First-principles data

When CoFe4AlO8 in C2/m is calculated with r²SCAN+U, the splitting (bipolar) is 0.18 eV. When Co3Sb4O6F6 in I-43m is calculated with r2SCAN, the splitting (bipolar) is 0.00 eV.